DFT results

With a search for hops corrected in HSE06 (with a learned potential, which alone relaxed some or all structures), we obtain for Ba2WO5 [Pnma, no. 62] (ion: O, by: vacancy, directions: 1) (remark: here with no correction for the supercell's size) a migration barrier for O by vacancies along the easiest path, by HSE06 of 0.28 eV.
With r2SCAN+rVV10, we obtain for Ba4PdSe3 [Pm-3m] a formation energy of -1.88 eV per atom.
Calculations on CdPtO3 [R-3, no. 148] with HSE06 yield a calculated band gap of 2.82 eV.
With r²SCAN, we obtain for Hf5Ge2N4 [R-3m, no. 166] a net magnetic moment of 0.00 μB per atom.
With r²SCAN, we obtain for Na2Au3Si4O8 [P6/mmm, no. 191] a calculated band gap of 0.00 eV.
Calculations on the (11-1) face of Na2CaMo6Se8 [P1, no. 1] with r²SCAN yield a surface energy of 0.45 J/m².
Calculations on the (112) face of Cu11As [P4/mmm, no. 123] with r²SCAN yield a surface energy of 1.41 J/m².
Calculations on Na4Bi2S [I4/mmm, no. 139] with r2SCAN+rVV10 yield a density of 4.96 g/cm³, an energy above competing phases of 44 meV/atom, a cohesive energy of 2.54 eV/atom and a states at Fermi level of 0.17 per eV per atom.
With PBEsol, we obtain for Lu4GaTe3 [Cmmm, no. 65] a density of 9.22 g/cm³, an energy above competing phases of 22 meV/atom and a states at Fermi level of 0.35 per eV per atom.
With r²SCAN, we obtain for PtHf7V8W4O48 [P1, no. 1] a net magnetic moment of 0.00 μB per atom.
Calculations on PmCdF5 [P-1] with r2SCAN+rVV10 yield a shear modulus of 47 GPa and a Young's modulus of 124 GPa.
With r²SCAN, we obtain for the H interstitial in Pd3Be16Zn5 [P-43m, no. 215] (remark: in a cell of 24 atoms) a binding energy of one added H atom of -1.26 eV and a volume that one added H atom takes up of 4.9 Å³.
Calculations on Ni2MnGa [I4/mmm, no. 139] with r²SCAN yield a volume of 12.0 Å³ per atom.
With HSEsol, we obtain for Cu16Zn8InSn7Te7Se24Cl [Cm, no. 8] a net magnetic moment of 0.00 μB per atom.
With an optimally tuned hybrid (PBE-based), we obtain for Cs2Ge2Se5 [P-43m, no. 215] a tuned share of exact exchange at short range of 39.3 % and a spread of the Wannier function that it's tuned on of 2.57 Å².
With r²SCAN, we obtain for KBaZrTaO6 [F-43m, no. 216] a shear modulus of 111 GPa and a Young's modulus of 277 GPa.